ScMnCsSe3 (Cmcm) | r2SCAN | average spin moment per Mn atom including induced moments 4.86 μB
Mn2PaO6 (I4/mmm) | r2SCAN | average spin moment per Mn atom including induced moments 3.43 μB
CoReO4 (Cmmm) | r2SCAN+U | average spin moment per Co atom including induced moments 3 μB | average spin moment per Re atom including induced moments 1 μB
C16H12Br2CuN8 (P-1) | r2SCAN+rVV10 | average spin moment per Cu atom including induced moments 1 μB
FeCoNiO4 (Imma) | r2SCAN | average spin moment per Ni atom including induced moments 1.72 μB | average spin moment per Fe atom including induced moments 4.72 μB
K2Cr2SnS6 (C2/m) | r2SCAN | average spin moment per Cr atom including induced moments 3 μB
YNi4Cd (F-43m) | r2SCAN | average spin moment per Ni atom including induced moments 0.16 μB
SnMo(PO4)2 (C2/m) | r2SCAN+U | average spin moment per Mo atom including induced moments 2 μB
Ru2TaSn (I4/mmm) | r2SCAN | average spin moment per Ru atom including induced moments 0.56 μB
IrCoAgF6 (P-31c) | r2SCAN+U | average spin moment per Co atom including induced moments 3 μB
FeCaP2O7 (P-1) | r2SCAN+U | average spin moment per Fe atom including induced moments 4 μB
RhRb2Cl2F4 (I4/mmm) | r2SCAN | average spin moment per Rh atom including induced moments 1 μB
EuK2I4 (Pbam) | r2SCAN+U | average spin moment per Eu atom including induced moments 6.95 μB
MnHfV2O6 (P1) | r2SCAN | average spin moment per Mn atom including induced moments 4.88 μB
Sr2GdNbO6 (P21/c) | r2SCAN | average spin moment per Gd atom including induced moments 7 μB
FeMnYP2 (I-4m2) | r2SCAN (remark: With all its spins parallel, the crystal lies 11 meV per spin above this order in r2SCAN, which is far less than in the model. So its spins don't follow the model, and none of these values can be relied on) | average spin moment per Mn atom including induced moments 2.7 μB | average spin moment per Fe atom including induced moments 1.92 μB
Al3CuZr2 (P63/mmc) | r2SCAN | average spin moment per Zr atom including induced moments 0.70 μB
PtLi6KO6 (R-3m) | r2SCAN | average spin moment per Pt atom including induced moments 1 μB
FeMn3N4 (I-42m) | r2SCAN | average spin moment per Fe atom including induced moments 3.31 μB
Nb3IrRb2O12 (R-3m) | r2SCAN | average spin moment per Ir atom including induced moments 1.98 μB
IrNi3 (Pm-3m) | r2SCAN | average spin moment per Ni atom including induced moments 0.88 μB | average spin moment per Ir atom including induced moments 0.70 μB
MgCrVP2O8F2 (P1) | r2SCAN+U | average spin moment per Cr atom including induced moments 3 μB | average spin moment per V atom including induced moments 2 μB
RePCl9 (P-1) | r2SCAN+rVV10 | average spin moment per Re atom including induced moments 3 μB
RuLuSr2O6 double perovskite | r2SCAN | average spin moment per Ru atom including induced moments 2.91 μB
Co3NiO8 (R-3m) | r2SCAN+U+rVV10 | average spin moment per Co atom including induced moments 1 μB
Ge2VO6 (C2/c) | r2SCAN+U | average spin moment per V atom including induced moments 1 μB
Sc2ZrSn (P4/mmm) | r2SCAN | average spin moment per Sc atom including induced moments 0.65 μB | average spin moment per Zr atom including induced moments 1.04 μB
VTl2NaCl6 (C2/m) | r2SCAN+U+rVV10 | average spin moment per V atom including induced moments 2 μB
MnAg2Br5 (Cm) | r2SCAN | average spin moment per Mn atom including induced moments 4.75 μB
Ba2CoBr6 (P21/c) | r2SCAN+U+rVV10 | average spin moment per Co atom including induced moments 3 μB
Ga2ZrSc2 (P4/mbm) | r2SCAN | average spin moment per Zr atom including induced moments 1.93 μB
PrFeO3 (Pnma) | r2SCAN | average spin moment per Fe atom including induced moments 4.71 μB